Compound	Case	Functional	Remark	Result
C vacancy near the SiO₂/4H-SiC(112̄0) interface	5.3 Å into the 4H-SiC from interface 1, at a site bonded to 4 Si	TASK	one site in one model; the same calculation in HSE06 missed its lab check	effective Hubbard correlation energy U of the defect at charge +1 0.05 eV; effective Hubbard correlation energy U of the defect at charge 0 1.32 eV; effective Hubbard correlation energy U of the defect at charge -1 -0.16 eV
a Ge vacancy near the interface of SiO2 on Ge(001)	3.4 Å into the Ge from interface 1, at a site bonded to 4 Ge	hybrid DFT (HSE06)	one site in one model; a nearby site is lower; a lower state of another sort isn't counted; not converged with the cell's size; this method missed its lab check	effective Hubbard correlation energy U of the defect at charge 0 0.16 eV; effective Hubbard correlation energy U of the defect at charge -1 0.24 eV